Simulation summary

DFT (PBEsol) predicts that VNb3O8 (C2/m) (remark: doubtful: two programs disagree under PBEsol) has an energy of mixing ΔE_mix (reference states: VO2 and NbO2, both in space group Cmcm) of -34.25 meV atom⁻¹.